{"formula": "reduced-density amorphous InGaZnO4 (ρ = 4.75 g cm⁻³)", "case": "O atom (bonded to 2 In and 1 Ga at 1.85 to 2.12 Å), defect-free, melt-quenched sample 8", "xc": "HSE06 on r²SCAN geometries", "remark": "such values missed their lab check; a learned potential made the glass", "¹⁷O NMR quadrupolar coupling parameter C_Q [MHz]": 5.35}